When the unimolecular decomposition of POCl(g) to PCl(g) and O(g) is calculated with PBE0-D3(BJ)//ωB97X-D3(BJ) (remark: not checked against measurements), the D_0 is 6.27 eV.

We ran B2GP-PLYP-D3(BJ)//ωB97X-D3(BJ) on the gas-phase dissociation ZnMe → Zn + CH3 (remark: not checked against measurements) and found that its D_0 is 0.61 eV.

We ran CCSD(T)//ωB97X-D3(BJ) on the gas-phase dissociation SeOF2 → SeOF + F (remark: not checked against measurements) and found that its D_0 is 3.77 eV.

When the gas-phase dissociation RuF2(CO)2 → RuF2(CO) + CO is calculated with ωB97M-V//ωB97X-D3(BJ) (remark: not checked against measurements; a ground state's spin is unsure), the D_0 is 1.08 eV.

We ran r2SCAN-D4//ωB97X-D3(BJ) on the gas-phase dissociation ZrH3Cl → ZrH3 + Cl (remark: not checked against measurements) and found that its D_0 is 5.30 eV.

We ran B2GP-PLYP-D3(BJ)//ωB97X-D3(BJ) on the gas-phase dissociation CoMe(CO)3 → CoMe(CO)2 + CO (remark: not checked against measurements; the double hybrid and the other functionals disagree; a ground state's spin is unsure) and found that its D_0 is 2.28 eV.

When the gas-phase dissociation SnMe2(NH2)2 → SnMe(NH2)2 + CH3 is calculated with ωB97M-V//ωB97X-D3(BJ) (remark: not checked against measurements), the D_0 is 2.86 eV.

We ran PBE0-D3(BJ)//ωB97X-D3(BJ) on the unimolecular decomposition of GeBr₂I₂(g) to GeBrI₂(g) and Br(g) (remark: not checked against measurements) and found that its D_0 is 2.93 eV.

When cleavage of the MgF–NH₂ bond in gas-phase MgF(NH₂) is calculated with PBE0-D3(BJ)//ωB97X-D3(BJ) (remark: not checked against measurements), the D_0 is 3.33 eV.

When the unimolecular decomposition of YOBr(g) to YO(g) and Br(g) is calculated with B2GP-PLYP-D3(BJ)//ωB97X-D3(BJ) (remark: not checked against measurements), the D_0 is 4.12 eV.

We ran PBE0-D3(BJ)//ωB97X-D3(BJ) on the gas-phase dissociation C2F5Cl → CF3CFCl + F (parent molecule: chloropentafluoroethane) (remark: not checked against measurements) and found that its D_0 is 4.78 eV.

When the gas-phase dissociation SnMeF2 → SnMeF + F is calculated with B2GP-PLYP-D3(BJ)//ωB97X-D3(BJ) (remark: not checked against measurements), the D_0 is 3.51 eV.

When the gas-phase dissociation HfCpF2 → HfF2 + Cp is calculated with B2GP-PLYP-D3(BJ)//ωB97X-D3(BJ) (remark: not checked against measurements; the spin-orbit correction may lower a closed shell slightly too much), the D_0 is 4.44 eV.

When the gas-phase dissociation MoHCl → MoH + Cl is calculated with r2SCAN-D4//ωB97X-D3(BJ) (remark: not checked against measurements), the D_0 is 3.91 eV.

When the gas-phase dissociation Se2 → Se + Se (parent molecule: diselenium) is calculated with B2GP-PLYP-D3(BJ)//ωB97X-D3(BJ) (remark: not checked against measurements), the D_0 is 3.33 eV.

When the gas-phase dissociation Fe(CO)4(NCMe) → Fe(CO)4 + MeCN (NCMe: acetonitrile) is calculated with B2GP-PLYP-D3(BJ)//ωB97X-D3(BJ) (remark: not checked against measurements; the double hybrid and the other functionals disagree; a ground state's spin is unsure; spin-contaminated), the D_0 is 2.40 eV.

We ran r2SCAN-D4//ωB97X-D3(BJ) on the gas-phase dissociation Hf(OiPr)3 → Hf(OiPr)2 + OiPr (remark: not checked against measurements) and found that its D_0 is 5.26 eV.

We ran B2GP-PLYP-D3(BJ)//ωB97X-D3(BJ) on the unimolecular decomposition of SiCl₃(OCH₂CF₃)(g) to SiCl₂(OCH₂CF₃)(g) and Cl(g) (remark: not checked against measurements) and found that its D_0 is 4.71 eV.

When the gas-phase dissociation SnH2(NMe2) → SnH2 + NMe2 is calculated with CCSD(T)//ωB97X-D3(BJ) (remark: not checked against measurements), the D_0 is 1.62 eV.

We ran ωB97M-V//ωB97X-D3(BJ) on the unimolecular decomposition of IrO(OH)₂(g) to Ir(OH)₂(g) and O(g) (remark: not checked against measurements; includes a large, rough spin-orbit shift; a ground state's spin is unsure; spin-contaminated) and found that its D_0 is 4.60 eV.

When the gas-phase dissociation SiH3O → Si(O)H2 + H (parent molecule: siloxy radical) is calculated with CCSD(T)//ωB97X-D3(BJ) (remark: not checked against measurements), the D_0 is 1.20 eV.

When the gas-phase dissociation ZrMeCl → ZrCl + CH3 is calculated with PBE0-D3(BJ)//ωB97X-D3(BJ) (remark: not checked against measurements; a ground state's spin is unsure), the D_0 is 3.03 eV.

We ran r2SCAN-D4//ωB97X-D3(BJ) on the gas-phase dissociation AlMe2(nPr) → AlMe(nPr) + CH3 (remark: not checked against measurements) and found that its D_0 is 3.26 eV.

We ran PBE0-D3(BJ)//ωB97X-D3(BJ) on the reaction SF(g) → S(g) + F(g) (remark: not checked against measurements) and found that its D_0 is 3.63 eV.

When the gas-phase dissociation AlMe2(iBu) → AlMe(iBu) + CH3 is calculated with CCSD(T)//ωB97X-D3(BJ) (remark: not checked against measurements), the D_0 is 3.54 eV.

When the unimolecular decomposition of TaCl₂Br(g) to TaCl₂(g) and Br(g) is calculated with B2GP-PLYP-D3(BJ)//ωB97X-D3(BJ) (remark: not checked against measurements; a ground state's spin is unsure), the D_0 is 4.12 eV.

When the unimolecular decomposition of H₂S(g) to SH(g) and H(g) is calculated with B2GP-PLYP-D3(BJ)//ωB97X-D3(BJ) (remark: not checked against measurements), the D_0 is 3.73 eV.

When cleavage of the InH–NH₃ bond in gas-phase InH(NH₃) is calculated with ωB97M-V//ωB97X-D3(BJ) (remark: not checked against measurements), the D_0 is 0.36 eV.

We ran B2GP-PLYP-D3(BJ)//ωB97X-D3(BJ) on the unimolecular decomposition of MgCl(OH)(g) to Mg(OH)(g) and Cl(g) (remark: not checked against measurements) and found that its D_0 is 4.72 eV.

When the unimolecular decomposition of RuClBr₂(g) to RuBr₂(g) and Cl(g) is calculated with r2SCAN-D4//ωB97X-D3(BJ) (remark: not checked against measurements), the D_0 is 2.89 eV.

We ran CCSD(T)//ωB97X-D3(BJ) on the gas-phase dissociation In(OEt) → In + OEt (remark: not checked against measurements; a structure keeps a stray imaginary mode) and found that its D_0 is 3.47 eV.

When the gas-phase dissociation Pd(PF3)2 → Pd(PF3) + PF3 is calculated with B2GP-PLYP-D3(BJ)//ωB97X-D3(BJ) (remark: not checked against measurements), the D_0 is 1.38 eV.